With r2SCAN+SOC, we obtain for the point defect Pb(Ag) in Pd5AgSi (P4/mmm) (substitution level 1/4) a N(E) within ~0.4 eV of EF of 0.427 states/eV per atom.
Calculations on SrTlO2Br (P21/m) with HSE03 yield a theoretical energy band gap of 2.99 eV.
With r²SCAN, we obtain for a neutral Y vacancy (site 1 of 2) in Y2HfZrN4 (P2/m) (64-atom cell) (remark: doubtful) a N(E) within ~0.4 eV of EF of 0.189 states/eV per atom.
Calculations on the point defect Ti(Al) (site 1 of 2) in D022 tantalum trialuminide (doped with 2.08% titanium) with HSE12s yield a N(E) within ~0.4 eV of EF of 0.160 states/eV per atom.
Calculations on the (110) Ca3Pd2As4 surface (C2/m) (8.1 Å thick) with r2SCAN+SOC yield a surface energy per unit area of 0.78 J/m².
With vdW-DF3-opt1, we obtain for a (100) film of CaMgPt2Al (about 10 Å thick, with Zn for the outermost Al) an E_vac − EF of 3.85 eV.
With HSE06, we obtain for the neutral point defect V(Zn) (site 5 of 6) in MgZn6O7 (R3m) (calculated in a cell of 42 atoms) a theoretical maximum bandgap in the neighbourhood of the Fermi energy of 1.721 eV, a net spin magnetic moment per cell of 2 μB and a largest on-site spin moment of 0.593 μB.
Calculations on the neutral point defect v(Si) in Ti2VSi2Ge (Cmmm) (36-atom supercell, elemental reference states) with r²SCAN yield an E_form of 1.94 eV.